At the DFT-PBEsol level, a Se dopant on a Br site in double perovskite cesium silver indium bromide (Fm$\bar{3}$m) (dopant: Se, 16.7%) shows an avg. dopant–NN distance (2 neighbors) of 2.546 Å.

At the DFT-r2SCAN level, an Al dopant on a Hg site in monoclinic Hg$_{2}$ZnTe$_{3}$ (C2) (1 out of 8) shows an avg. dopant–NN distance (2 neighbors) of 2.664 Å and a relative change in mean atomic volume of -0.625 %.

According to DFT-PBE, Cl substituting for O (next to 2 Si) in HfSiO4 (Cmmm) (25% Cl) has an avg. dopant–NN distance (2 neighbors) of 2.657 Å and a relative change in mean atomic volume of 28.67 %.

According to DFT-PBEsol, Pd substituting for Ag (site 1 of 4) in Ag2BiO3 (Pc) (1 in 8) has an avg. dopant–NN distance (2 neighbors) of 1.994 Å and a relative change in mean atomic volume of -0.143 %.

At the DFT-PBE level, an Ag dopant on an Au site (2-fold site) in monoclinic Au$_{2}$P$_{3}$ (C2/m) (1 out of 12) (remark: doubtful) shows an avg. dopant–NN distance (2 neighbors) of 2.415 Å.

According to DFT-PBE, a Cl dopant on an O site in cubic Ba$_{2}$ZrSnO$_{6}$ (Fm$\bar{3}$m) (1 out of 24) has an avg. dopant–NN distance (2 neighbors) of 2.423 Å and a relative change in mean atomic volume of 4.834 %.

According to DFT-PBEsol, a Te dopant on an I site (4-fold site) in orthorhombic cesium triiodide (Pnma) (1 out of 24) (remark: doubtful: the result may have an error that comes from the set-up or the analysis) has an avg. dopant–NN distance (2 neighbors) of 2.930 Å.

According to DFT-r2SCAN, a Si dopant on a N site in monoclinic ZnN$_{4}$H$_{8}$Br$_{2}$ (C2/m) (1 out of 8) has an avg. dopant–NN distance (2 neighbors) of 1.467 Å and a relative change in mean atomic volume of 13.91 %.

At the DFT-r2SCAN level, a Mg dopant on an Au site in orthorhombic LiAuTe (Fddd) (1 out of 8) shows an avg. dopant–NN distance (2 neighbors) of 2.716 Å and a relative change in mean atomic volume of -3.050 %.

At the DFT-PBE level, Sb substituting for S in S (P3221) (1 in 27) shows an avg. dopant–NN distance (2 neighbors) of 2.467 Å and a relative change in mean atomic volume of 3.094 %.

At the PBE+D3(BJ) level, Sb substituting for Te in trigonal Te (P3221) (11.1% Sb) (remark: doubtful) shows an avg. dopant–NN distance (2 neighbors) of 3.058 Å.